First-principles data

crystal, case, theory, remark, binding energy Eb of the oxygen 1s level with respect to the vacuum level of the surface without adsorbates (calibrated to one measured line) [eV], O 1s chemical shift referenced to the substrate's own O 1s line [eV]
"hydroxylated α-cristobalite SiO2(101) (single silanols, 4.9 OH/nm²)", "surface O atom (bonded to Si, and to S of the adsorbate; 1.2 Å below the adsorbate-free surface's top heavy atom) beside adsorbed atomic S, coverage 0.61 × 10¹⁴ cm⁻²", HSE06 ΔSCF on r²SCAN+rVV10 geometries, "its lab check passed, but had no case like this; at best metastable, as a reacted form is lower; a bond of the surface opens", 538.06, 0.11